Computed values

With DFT (LDA), we obtain for HfZr2NiSi4 in No. 6 (ε_biax = -1.5% in the (010) plane) a density of states within about 0.2 eV of the Fermi level of 0.518 states/eV per atom. Calculations on NiCuAl2 in No. 44 (ε_biax = +1% in the (001) plane) with DFT (r2SCAN) yield a density of states within about 0.2 eV of the Fermi level of 0.382 states/eV per atom, a mean Fermi velocity of 6.680 10⁵ m/s, an energy relative to the unstrained cell of 2.001 meV/atom and a mean in-plane stress, positive in tension of 2.598 GPa. With revTPSS, we obtain for ZrTiIr6 in No. 225 a density of states within about 0.2 eV of the Fermi level of 0.729 states/eV per atom. Calculations on L12 NbCo3 in Pm-3m (+1.6% uniaxial strain along [001]) with SCAN yield a density of states within about 0.2 eV of the Fermi level of 0.704 states/eV per atom and a mean Fermi velocity of 3.015 10⁵ m/s. With DFT-PBEsol, we obtain for Ti4InSn in P-6m2 a density of states within about 0.2 eV of the Fermi level of 1.066 states/eV per atom. When unstrained FePt3 (Cu3Au type, Pm-3m) is measured, the ordered moment is 3.3 μB (for Fe, 0 K, saturation moment). With SCAN+rVV10, we obtain for isoferroplatinum (FePt3) (ε_biax = +0.8% in the (001) plane) (remark: not the ground state) a density of states within about 0.2 eV of the Fermi level of 0.807 states/eV per atom, a mean Fermi velocity of 4.217 10⁵ m/s, a spin polarisation near the Fermi level of -19.65 %, a largest spin moment on one atom of 3.515 μB, an energy relative to the unstrained cell of 1.715 meV/atom and a mean in-plane stress, positive in tension of 2.702 GPa. With DFT-PBEsol, we obtain for Hf5Sb4 in No. 87 (keeping the Hf5Bi4 lattice) a density of states within about 0.2 eV of the Fermi level of 0.936 states/eV per atom. Calculations on Ta2Mo4C3 in No. 8 with N12 yield a density of states within about 0.2 eV of the Fermi level of 0.440 states/eV per atom.